DFT results

Formula	System	Theory	Remark	Result
a-SiO2 (4.1 OH/nm²)	reaction O-[C10H23Si]* + MoO2Cl2 → O-MoOCl2(O[C10H23Si])* at a full inhibitor layer of (dimethylamino)dimethyl(octyl)silane (bound by SiMe2(nOct)(NMe2) + H* → SiC10H23* + C2H7N; 2.8 per nm²), 1.45 nm² supercell	ωB97M-V//r2SCAN+rVV10	not checked against measurements; an unconfirmed saddle; one patch of a glass that a learned potential made; the slab has a lower form	TS energy relative to separated reactants 1.30 eV; energy barrier with respect to the adsorbed state 2.03 eV
bare molybdenum(110)	reaction [C5H14NSi]* + InCp → C5H5* + [C5H14NSi]In* (InCp = (cyclopentadienyl)indium) at a full inhibitor layer of (dimethylamino)trimethylsilane (bound by SiMe3(NMe2) → SiC5H14N* + ½ H2; 2.0 per nm²), at a gas pressure of 10 Pa, in a 1.54 nm² simulation cell	transition-state theory on r2SCAN+rVV10	not checked against measurements; from a constrained structure, not a true saddle; the final products' energy is unknown; with estimated vibrations	log10 of the site-normalized net reaction rate in s⁻¹ at 150 °C, with competing channels neglected -4.7; log10 of the site-normalized net reaction rate in s⁻¹ at 250 °C, with competing channels neglected -3.9; log10 of the site-normalized net reaction rate in s⁻¹ at 350 °C, with competing channels neglected -3.3
amorphous HfO2 with 6.7 F per nm²	reaction MoO2Cl2 → MoO2Cl* + Cl* at a full inhibitor layer of (dimethylamino)trimethylsilane (bound by SiMe3(NMe2) + F* → C2H6N* + SiC3H9F; 2.5 per nm²), 1.19 nm² cell, gas at 10 Pa	transition-state theory on rev-vdW-DF2//r2SCAN+rVV10	not checked against measurements; from a constrained structure, not a true saddle; one patch of a glass that a learned potential made; the slab has a lower form; with estimated vibrations	log10 of the forward rate constant from the adsorbed state (s⁻¹) at 400 °C 8.9
bare tungsten(110)	reaction [C8H17S]* + HfCl4 → Cl* + [C8H17S]HfCl3 at a full inhibitor layer of 1-octanethiol (bound by OctSH → C8H17S* + ½ H2; 6.1 per nm²), at a gas pressure of 10 Pa, in a 1.48 nm² simulation cell	transition-state theory on r2SCAN+rVV10	not checked against measurements; from a constrained structure, not a true saddle; the final products' energy is unknown; the top may be a constrained point on the way into the layer; with estimated vibrations	log10 of the site-normalized net reaction rate in s⁻¹ at 150 °C, with competing channels neglected -58.9; log10 of the site-normalized net reaction rate in s⁻¹ at 250 °C, with competing channels neglected -47.8; log10 of the site-normalized net reaction rate in s⁻¹ at 350 °C, with competing channels neglected -40.3
Cl-terminated Si(100)-(2×1), one Cl per surface dimer atom	reaction Ru(PhEt)(Et-chd) → Ru(PhEt)* + Et-chd (Ru(PhEt)(Et-chd) = (1-ethyl-1,4-cyclohexadiene)(ethylbenzene)ruthenium), 1.18 nm² supercell	r2SCAN+rVV10	this method missed its lab check on barriers; a lower path may exist; a spin crossing wasn't calculated; crowded by its periodic images	TS energy relative to separated reactants 1.12 eV
bare platinum(111)	reaction [C4H9O3P]H* + MoO2Cl2 → [C4H9O3P]MoO2Cl* + HCl at a full inhibitor layer of butylphosphonic acid (bound by BuPO3H2 → PC4H10O3* + ½ H2; 4.8 per nm²), 1.67 nm² supercell	rev-vdW-DF2//r2SCAN+rVV10	not checked against measurements	TS energy relative to separated reactants 0.34 eV; energy barrier with respect to the adsorbed state 0.90 eV
TiN(100) (clean surface)	reaction 4 PC8H18O3* → P2C16H34O5* + PC8H19O3* + PC8H17O3* + H2O* at a full inhibitor layer of octylphosphonic acid (bound by OctPO3H2 → PC8H18O3* + ½ H2; 5.0 per nm²), 1.78 nm² supercell	transition-state theory on optB88-vdW//r2SCAN+rVV10	r2SCAN+rVV10 missed its lab check on layers' densities and losses; a higher saddle may lie on the way; other bonds change too; the saddle may be that of another motion; with estimated vibrations	forward Arrhenius activation energy at 250 °C 1.76 eV; log10 of the forward reaction rate constant in s⁻¹, T = 250 °C -3.5; log₁₀ of the forward reaction rate per surface site (s⁻¹) at 250 °C, back reaction ignored -3.5
hydroxylated wurtzite ZnO(0001), with 5.6 bridging OH per nm²	reaction C6H6N* + H* → aniline at a full inhibitor layer of aniline (bound by aniline + OH* → C6H6N* + H2O; 4.9 per nm²), 1.44 nm² cell	r2SCAN+rVV10	the polar slab has an unscreened field	q_Bader of the reacting O atom at the transition state -1.20 e; q_Bader of the reacting H atom at the transition state 0.51 e; q_Bader of the reacting N atom at the transition state -1.21 e
bare copper(111)	reaction C4H11O3Si* + H2 → Si(nBu)(OH)3 + H* at a full inhibitor layer of butyltrihydroxysilane (bound by Si(nBu)(OH)3 → SiC4H11O3* + ½ H2; 5.4 per nm²), 1.48 nm² supercell	optB88-vdW//r2SCAN+rVV10	r2SCAN+rVV10 missed its lab check on layers' densities and losses; other bonds change too; the reference surface relaxed to a lower form	reaction energy to the fully separated products, referenced to the separated reactants 1.96 eV; energy of desorption of the volatile product 1.45 eV
bare ruthenium(0001)	reaction Hf(NMe2)4 → Hf(NMe2)3* + NMe2* (Hf(NMe2)4 = tetrakis(dimethylamido)hafnium) at a full inhibitor layer of butylsilane (bound by SiH3(nBu) → SiC4H10* + H2; 6.3 per nm²), 1.57 nm² supercell	r2SCAN+rVV10	not checked against measurements; a surface atom is drawn up, over an unknown barrier; from a constrained structure, not a true saddle; its electronic state is in doubt; the inhibitors move aside, over an unknown barrier; the reference layer relaxed to a lower form	TS energy relative to separated reactants 6.34 eV; energy barrier with respect to the adsorbed state 7.01 eV; transition-state destabilization by the inhibitor (positive if raised), inhibited minus uninhibited surface at their respective best sites 9.53 eV
β-Si3N4(0001) with 6.0 OH and 6.0 NH per nm², carrying the product of Ru(chd)(CO)3 → Ru(chd)(CO)2* + CO	reaction Ru(chd)(CO)2* + H2 → RuH(CO)2(chd·H)* (and then RuC8H10O2 leaves to the gas), at a gas pressure of 10 Pa, in a 1.50 nm² simulation cell	transition-state theory on rev-vdW-DF2//r2SCAN+rVV10	not checked against measurements; a higher saddle may lie on the way; a lower path may exist; an unconfirmed saddle; the adsorbed and transition states count from slightly different forms of the surface; the reference surface relaxed to a lower form; the saddle may be that of another motion; the slab has a lower form; with estimated vibrations	log10 of the forward rate constant from the adsorbed state (s⁻¹) at 250 °C 1.7
NiAl(110) (clean surface)	reaction Ru(tmm)(CO)3 → Ru(tmm)(CO)2* + CO* (Ru(tmm)(CO)3 = tricarbonyl(trimethylenemethane)ruthenium), at a gas pressure of 10 Pa, in a 0.92 nm² simulation cell	transition-state theory on optB88-vdW//r2SCAN+rVV10	r2SCAN+rVV10 missed its lab check on sticking probabilities; a higher saddle may lie on the way; a lower path may exist; the adsorbed molecule has a nearly broken bond; the product can fall back, so it assumes a further step that takes 1 s; with estimated vibrations	log10 of the site-normalized net reaction rate in s⁻¹ at 150 °C, with competing channels neglected 2.8; log10 of the site-normalized net reaction rate in s⁻¹ at 250 °C, with competing channels neglected 1.9; log10 of the site-normalized net reaction rate in s⁻¹ at 350 °C, with competing channels neglected 0.2; log10 of the site-normalized net reaction rate in s⁻¹ at 450 °C, with competing channels neglected -1.5
a-InGaZnO4 (6.9 OH/nm²)	reaction Mo(PhEt)2 → Mo(PhEt)* + PhEt (Mo(PhEt)2 = bis(ethylbenzene)molybdenum), at a gas pressure of 10 Pa, in a 1.16 nm² simulation cell	transition-state theory on optB88-vdW//r2SCAN+rVV10	not checked against measurements; one patch of a glass that a learned potential made; the slab has a lower form	−k_B d ln k_des/d(1/T) of the gaseous product at 250 °C 0.60 eV; common logarithm of k_des in s⁻¹ for the volatile product at 250 °C 10.9
a-MoO3 with 4.1 OH/nm² (Mo native oxide model)	reaction Ru(EtCp)2 → C14H17Ru* + H* (by C-H scission; Ru(EtCp)2 = bis(ethylcyclopentadienyl)ruthenium) at a full inhibitor layer of ethanol (bound by EtOH + OH* → C2H5O* + H2O; 3.4 per nm²), less one molecule per cell,, at a gas pressure of 10 Pa, in a 1.46 nm² simulation cell	transition-state theory on r2SCAN+rVV10	not checked against measurements; from a constrained structure, not a true saddle; its electronic state is in doubt; one patch of a glass that a learned potential made; the adsorbed precursor is ionized, so this holds only at about one per cell; with estimated vibrations	Arrhenius activation energy for reaction from the adsorbed state (250 °C) 1.34 eV; log10 of the prefactor of the reaction from the adsorbed state in s⁻¹ at 250 °C 13.6; log10 of the forward rate constant from the adsorbed state (s⁻¹) at 250 °C 0.7; log₁₀ of the forward reaction rate per surface site (s⁻¹) at 250 °C, back reaction ignored -2.6
a-Al2O3 (7.2 OH/nm²)	reaction C7H5O2* + H* → PhCOOH at a full inhibitor layer of benzoic acid (bound by PhCOOH + OH* → C7H5O2* + H2O; 4.5 per nm²), 1.11 nm² supercell	HSE06-D3(BJ)//r2SCAN+rVV10	r2SCAN+rVV10 missed its lab check on layers' densities and losses; one patch of a glass that a learned potential made; the slab has a lower form	energy change of reaction, with the products still adsorbed 1.10 eV; reaction energy to the separated products 1.53 eV; energy of desorption of the volatile product 0.43 eV
wurtzite CoO(0001) with 5.7 bridging OH per nm² (a model of native cobalt oxide)	reaction Mo(C6H6)2 → Mo(C6H6)* + C6H6, at a gas pressure of 10 Pa, in a 1.40 nm² simulation cell	transition-state theory on optB88-vdW//r2SCAN+rVV10	r2SCAN+rVV10 missed its lab check on sticking probabilities; a lower path may exist; a structure isn't fully relaxed; this method nearly closes the oxide's gap	log10 of the site-normalized net reaction rate in s⁻¹ at 150 °C, with competing channels neglected 0.6; log10 of the site-normalized net reaction rate in s⁻¹ at 250 °C, with competing channels neglected 0.5; log10 of the site-normalized net reaction rate in s⁻¹ at 350 °C, with competing channels neglected 0.5; log10 of the site-normalized net reaction rate in s⁻¹ at 450 °C, with competing channels neglected 0.5
a-WO3 with 4.1 OH/nm² (W native oxide model)	reaction [C4H9O3P]H* + Ru(EtCp)2 → [C4H9O3P]Ru(EtCp)* + EtCpH (Ru(EtCp)2 = bis(ethylcyclopentadienyl)ruthenium) at a full inhibitor layer of butylphosphonic acid (bound by BuPO3H2 + OH* → PC4H10O3* + H2O; 1.4 per nm²), 1.46 nm² supercell	rev-vdW-DF2//r2SCAN+rVV10	not checked against measurements; an electron may have moved between the precursor and the surface; may be too low, as electrons probably enter the slab's coarsely sampled conduction band; one patch of a glass that a learned potential made	TS energy relative to separated reactants 1.60 eV
pristine Ru(0001) compared with an amorphous Si3N4 surface carrying 4.3 NH2 and 4.3 NH groups per nm²	initial uptake of bis(2,4-dimethylpentadienyl)ruthenium with no inhibitor, precursor pressure at the surface 10 Pa	transition-state theory on r2SCAN+rVV10 (no better than guessing on published processes)	this method missed its lab check on sticking probabilities; first steps on ideal surfaces, not a film's selectivity; one patch of a glass that a learned potential made; the slab has a lower form; this approach missed its lab check on selectivity; uptake on Ru(0001) may be too high; uptake on Si3N4 may be too high	log10 of the Ru(0001)/Si3N4 uptake rate ratio at 150 °C 9.5; log10 of the Ru(0001)/Si3N4 uptake rate ratio at 250 °C 8.9; log10 of the Ru(0001)/Si3N4 uptake rate ratio at 350 °C 8.4
bare TaN(100) (cubic, distorted)	reaction Ru(dmbd)(CO)3 → C9H9O3Ru* + H* (by C-H scission, on the surface's metal atoms; Ru(dmbd)(CO)3 = tricarbonyl(2,3-dimethylbutadiene)ruthenium), 1.54 nm² supercell	RPBE//r2SCAN+rVV10	r2SCAN+rVV10 missed its lab check on barriers; a structure isn't fully relaxed; includes a rearrangement of the surface; its electronic state is in doubt; other bonds change too; the adsorbed molecule has a nearly broken bond; the ideal slab's distortion is peculiar to this cell	energy barrier with respect to the adsorbed state 1.21 eV